Simulation summary

formula & space group & system & functional & result & lab value \\
\hline
CoSbSe & Pmn21 & (110)-oriented surface & r²SCAN & r2SCAN E_ads(H2, molecular) -0.39 eV & - \\
LiNi5Sn3 & P6322 & (11-22) surface & r²SCAN & work function 4.44 eV & - \\
W6MoReSi16 & Pmma & - & r²SCAN & shear elastic modulus 197 GPa; Young modulus 461 GPa & - \\
ordered Cd0.9375Zn0.0625SeS & R3 & - & G0W0 from r2SCAN (with r2SCAN's spin-orbit coupling added) & calculated minimum direct band gap (G0W0+SOC) 2.25 eV; calculated G0W0+SOC direct–fundamental gap difference 0.25 eV & - \\
PbTe23S12O84 & P1 & - & r2SCAN+rVV10 & decomposition energy (negative if stable) 28 meV per atom & - \\
Mg3OsI8 & P63mc & - & HSE06+D3 & calculated smallest valence-to-conduction band separation at the same k-point 2.91 eV; calculated density 5.77 g/cm^3; decomposition energy (negative if stable) 80 meV per atom & - \\
TiMoN4H2 & Pm & - & HSE & calculated band gap 1.89 eV & - \\
Hf7O8N4 & P-1 & - & r²SCAN & E_f -3.06 eV/atom & - \\
PbCdTeO6 & P-31c & - & r²SCAN & decomposition energy (negative if stable) 20 meV per atom & - \\
Mn2GeC & P63/mmc & (20-23) surface & r²SCAN & surface energy γ 1.45 J/m² & - \\
C15 YCo2 & - & - & r²SCAN & maximum local moment m_max 1.47 Bohr magnetons; saturation magnetization 0.50 T; Fermi-level spin polarization magnitude 75 %; E(lowest non-FM order) − E(FM) 35 meV per magnetic atom & YCo2 (amorphous): saturation moment per atom = 1.07 μB (approximate, moment per Co atom) \\
PtRhO4 & P2/m & (10-2) surface & r²SCAN & surface energy γ 1.68 J/m² & - \\
Al2Ti4N3 & P-3m1 & - & r²SCAN & shear elastic modulus 106 GPa; Young modulus 266 GPa & - \\
Ni5Mn2O8 & Immm & - & r²SCAN & volume 9.7 Å^3/atom & - \\
KSiTe2 & Fmm2 & - & the study of doping limits (r2SCAN, against HSE06's band edges) & p-type doping limit above the VBM 0.48 eV; depth of the n-type pinning level below the bottom of the conduction band 0.77 eV; lower of the two doping limits, each measured into the gap from its band edge 0.48 eV & - \\
Ti3Te7 & Pmmn & scheme: MBD-FI, parts: layers & HSE06+TS (on r2SCAN+D4's structures) & exfoliation energy from HSE06 with the Tkatchenko–Scheffler correction 32.6 meV Å⁻² & - \\